According to PBEsol interface lineup with HSE06 oxide band edges, a dielectric stack of 1.2 nm HfO2 over 0.4 nm SiO2 topped with TaC and containing 1 capping-plane tantalum and 3 oxygen-plane carbon atoms has a metal gate EWF of 4.43 eV.
At the PBEsol interface line-up with HSE06 oxide band edges level, the MoC/2.8 nm HfO2/0.7 nm SiO2 gate stack (cap plane: 1 Al, O-plane vacancies: 3, contact-plane vacancies: 4) shows a metal gate EWF of 4.97 eV.
According to PBEsol interface line-up with HSE06 oxide band edges, TiN on 2.75 nm HfO2 and 0.4 nm SiO2, cap plane with 2 Sc, oxygen plane with 3 vacant, contact plane with 4 vacant, second plane with 1 O has a metal gate EWF of 4.80 eV.
According to PBEsol interface line-up with HSE06 oxide band edges, TiC/HfO2(2.1 nm)/SiO2(0.5 nm) (cap plane: 1 Al, O-plane vacancies: 3, contact-plane vacancies: 4, 2nd plane: 3 N + 1 O) has a metal gate EWF of 4.91 eV.
According to PBEsol interface line-up with HSE06 oxide band edges, the WC electrode on a bilayer dielectric of 2.6-nm-thick HfO2 and 0.7-nm-thick SiO2 with 2 rhenium atom(s) in the contact plane has a metal gate EWF of 4.48 eV.